Simulation summary

tetragonal C<sub>2</sub>SiTa<sub>2</sub>V (I4mm, tetragonal) / r²SCAN / formation energy from the elements -0.4 eV atom⁻¹
tetragonal Ag<sub>2</sub>CaZn<sub>2</sub> (I4/mmm, tetragonal) / r²SCAN / (ρλ)_c 10.09 10⁻¹⁶ Ω m²